crystal & case & functional & remark & result \\
\hline
dissociation of adsorbed H2O into adsorbed OH and H on Cl-precovered Mo(110) (8.9 Cl atoms per nm²) & periodic surface cell of 1.12 square nanometres & r2SCAN+rVV10//rev-vdW-DF2 & the same calculation in rev-vdW-DF2 missed its lab check on clean surfaces' barriers; the barrier may be too high, as the path starts above the reactants' lowest state; the layer rearranges into a higher form than its reference, and a lower one may exist & reaction barrier measured from the adsorbed reactant 0.91 eV; TS energy vs. gas-phase reactant 0.71 eV \\
wurtzite ZnO with Ge on 2.08% of the cation sites and compensating vacancies on 2.08% of the cation sites & stress-free, one quasi-random Zn46GeO48 cell & LDA & not checked against measurements & squared thickness-mode coupling factor k_t² 7.4 % \\
Rh(CH2CHCHCH2)Cp adsorbed on Rh(111) precovered with 12.7 H per nm² & 1.57 nm² cell & rev-vdW-DF2 & this method missed its lab check on clean surfaces & formation energy (against Rh(CH2CHCHCH2)Cp(g)) -1.94 eV; shift in adsorption energy vs. the clean surface (positive if weaker) 0.89 eV \\
corundum (alumina) & H-F pair (H_i–F_O), total magnetization (μB): 0 for q = +2, 1 for q = +1, metastable minimum for q = +2 & HISS + one-dimensional multiphonon theory with HSE06 coupling & one charge is never the lowest (negative U); the pair isn't bound at some charges; one vibration describes it poorly; from an extrapolated curve; other routes probably dominate; such values missed their lab check badly, and real capture can be far faster & direct multiphonon electron capture cross-section at room temperature, charge state +2 1.1e-15 cm² \\